Crystal, Space group, System, Functional, Remark, Formation energy [eV]
ZrPt6Zn5, C2/m, "neutral Zr antisite on the Pt site (next to 4 Pt, 7 Zn and 1 Zr), 36-site supercell, all Δμ = 0 relative to the elemental phases", PET-MAD-S 1.6 (machine-learned potential), -, 1.0
Al6P2As3Sb, Pm, "neutral Sb antisite on the P site (site 1 of 2), 72-site supercell, all Δμ = 0 relative to the elemental phases", HSE, -, 1.1
K6CdTe4, P63mc, "neutral Cd vacancy, 44-atom cell, from the pure elements", r²SCAN, -, 3.4
Ta6NbWC8, Immm, "neutral missing Ta atom (site 1 of 3), 32-site supercell, all Δμ = 0 relative to the elemental phases", GGA-PBEsol, doubtful, 4.2
TiTa2VSi8, C2, "neutral missing Si atom (next to 2 Si, 2 Ti and 2 V), 36-site supercell, all Δμ = 0 relative to the elemental phases", WC, doubtful: it includes the strain energy of another functional's geometry, -0.4
Ti5Ge2Sb, I4/mcm, "neutral missing Ge atom, 32-site supercell, all Δμ = 0 relative to the elemental phases", r²SCAN, -, 3.3
Ti2NbRu6Al3, C2/m, "neutral Ru vacancy (next to 4 Al, 1 Nb and 3 Ti), 24-atom cell, from the pure elements", HSE, doubtful: it includes the strain energy of another functional's geometry, 3.0
Co3Ni5, Pmm2, "neutral Co-on-Ni antisite (site 4 of 5), 32-atom cell, Co-rich", r²SCAN+rVV10, doubtful: it includes the strain energy of another functional's geometry, -0.1
ordered Sn0.125Ge0.8125Si0.0625, Cm, "neutral missing Ge atom (site 11 of 13), 32-site supercell, all Δμ = 0 relative to the elemental phases", GGA-PBEsol, doubtful: it relaxed to a cell whose proportions differ from the given one's by over 8%, 1.5
HfRuPtSi2, I-4m2, "neutral Hf antisite on the Ru site, 45-site supercell, all Δμ = 0 relative to the elemental phases", r²SCAN, -, 1.7
Ca2PtNi3, R-3m, "neutral interstitial C atom, 24-site supercell, all Δμ = 0 relative to the elemental phases", MS2, doubtful: it includes the strain energy of another functional's geometry, 0.4
YSiO, R-3m, "neutral missing O atom, 24-site supercell, all Δμ = 0 relative to the elemental phases", r²SCAN, -, 6.5
La5Ru2Au, Fmmm, "neutral Au vacancy, 32-atom cell, from the pure elements", WC, doubtful: it includes the strain energy of another functional's geometry, 2.3
MgRh2Ni, I-4m2, "neutral N interstitial, 32-atom cell, from the pure elements", r²SCAN+rVV10, -, 0.3
ZnAl, P4/nmm, "neutral Al antisite on the Zn site, supercell size: 32 atoms, chemical potential limit: Al-rich", AM05, doubtful: it includes the strain energy of another functional's geometry, 0.1
Ca2Cu3AlGe4, P-4m2, "neutral interstitial N atom, 30-site supercell, all Δμ = 0 relative to the elemental phases", optPBE-vdW, doubtful: it includes the strain energy of another functional's geometry, 1.0
Mg2Cd4ZnSe7, R3m, "neutral Se vacancy (site 4 of 7), 42-atom cell, from the pure elements", r²SCAN, -, 3.1
LuScHfO5, Cmc21, "neutral Hf antisite on the Sc site, 32-site supercell, all Δμ = 0 relative to the elemental phases", SevenNet-0+D3(BJ) (machine-learned potential), -, 0.7
Y3MoC3, Cmcm, "neutral Mo vacancy, 28-atom cell, from the pure elements", r²SCAN+SOC, doubtful: it includes the strain energy of another functional's geometry, 5.3
CsK2InCl6, R3, "neutral K antisite on the Cs site, 40-site supercell, all Δμ = 0 relative to the elemental phases", HSE, -, 0.1
NiCo2Te4, I41/amd, "neutral Ni-on-Co antisite, 28-atom cell, from the pure elements", revTPSS, doubtful: it includes the strain energy of another functional's geometry, 0.0
Li2BaSiTe4, I-42m, "neutral Li antisite on the Si site, 32-site supercell, all Δμ = 0 relative to the elemental phases", LDA, doubtful: it includes the strain energy of another functional's geometry, 1.7
Rb2PdP2, Cmcm, "neutral P antisite on the Pd site, 30-site supercell, all Δμ = 0 relative to the elemental phases", SCAN+rVV10, doubtful: it includes the strain energy of another functional's geometry, 2.1
Mg14GaSn, Amm2, "neutral Mg vacancy (site 6 of 7), 32-atom cell, from the pure elements", HSE, doubtful: it includes the strain energy of another functional's geometry, 0.5
RhCoZnGa, F-43m, "neutral Rh antisite on the Co site, 32-site supercell, all Δμ = 0 relative to the elemental phases", HSE, doubtful: it includes the strain energy of another functional's geometry, -1.8
Mo2CrIr5, Amm2, "neutral interstitial C atom, 32-site supercell, all Δμ = 0 relative to the elemental phases", GGA-PBEsol, -, 1.6
Ti6Ni7, R-3m, "neutral Ti vacancy (15-fold site), 52-atom cell, Ti-rich", PET-MAD-S 1.6 (machine-learned potential), -, 2.9
V6CrGe, Pm-3, "neutral Ge-on-Cr antisite, 32-atom cell, from the pure elements", GGA-PBEsol, -, -1.7
PdCu4Sb, F-43m, "neutral missing Cu atom, 24-site supercell, all Δμ = 0 relative to the elemental phases", SevenNet-0 (machine-learned potential), -, 0.2
ordered In0.75Al0.25P0.75As0.25, Cm, "neutral missing In atom (site 2 of 2), 32-site supercell, all Δμ = 0 relative to the elemental phases", HSE, doubtful: it includes the strain energy of another functional's geometry, 3.8
Bi2Pd, Fm-3m, "neutral missing Bi atom, supercell size: 24 atoms, chemical potential limit: Pd-rich", GGA-PBEsol, doubtful, 1.0
Ge2SbS3, P-1, "neutral missing S atom (next to 1 Ge and 2 Sb), 36-site supercell, all Δμ = 0 relative to the elemental phases", HSE, doubtful: it includes the strain energy of another functional's geometry, 1.3